cubic PdPtSi in F-43m was studied in DFT-PBEsol, where its volume per atom equals 15 Å³ per atom.

Within OFR2, tetragonal TiVZn4 in P4/mmm is found to have a volume per atom of 14 Å³ per atom.

orthorhombic Ge2O8TiZr in Immm (under an applied pressure of 2.5 GPa) was studied in DFT-PBEsol, where its volume per atom equals 10 Å³ per atom.

Within DFT-r2SCAN, orthorhombic Ge4Se5Sr in Immm is found to have a volume per atom of 24 Å³ per atom.

MgCd3S2Se2 in R3m was studied in MACE-MPA-0 (machine-learned potential), where its volume per atom equals 22 Å³ per atom.

SrSnNb2O8 in C2/m was studied in DFT-HSE06, where its volume per atom equals 17 Å³ per atom.

rhombohedral Be2CdS5Zn2 in R3m (under an applied pressure of 4 GPa) was studied in PET-OMAD-S (machine-learned potential), where its volume per atom equals 17 Å³ per atom.

Within DFT-PBEsol, spinel ZnGa2O4 in Fd-3m (+3% uniaxial strain along [110]) is found to have a volume per atom of 10 Å³ per atom.

Within TPSS, TiAl in Pmma is found to have a volume per atom of 16 Å³ per atom.

Within r2SCAN+SOC, monoclinic AlBa2Mg2 in C2/m is found to have a volume per atom of 36 Å³ per atom.

tetragonal B2NP in I-42d (under an applied pressure of 1.5 GPa) was studied in GFN1-xTB (tight binding), where its volume per atom equals 9 Å³ per atom.

Within DFT-r2SCAN, Na2AgCl3 in Immm (+1% biaxial strain in the (001) plane) is found to have a volume per atom of 22 Å³ per atom.

In2AsBi in I-42d was studied in HISS, where its volume per atom equals 32 Å³ per atom.

Within MACE-MPA-0 (machine-learned potential), monoclinic BiNbO6Pb2 in C2/m is found to have a volume per atom of 16 Å³ per atom.

Within DFT-r2SCAN, BaCuZnSn in R3m is found to have a volume per atom of 26 Å³ per atom.

orthorhombic Ba3CaS4 in Cmmm was studied in DFT-HSE06, where its volume per atom equals 30 Å³ per atom.